Calculated properties

[optB88-vdW//rev-vdW-DF2] the reaction SiH4* → SiH3* + H* on Mo(110) precovered with 10.7 F per nm², 1.12 nm² cell (remark: the same calculation in rev-vdW-DF2 missed its lab check on clean surfaces' barriers; the layer rearranges into a higher form than its reference, and a lower one may exist; an adsorbed state may be short-lived; the layer has a lower arrangement that the search missed; the top lies below the separated reactants or products): reverse activation barrier from the separately adsorbed products = 0.86 eV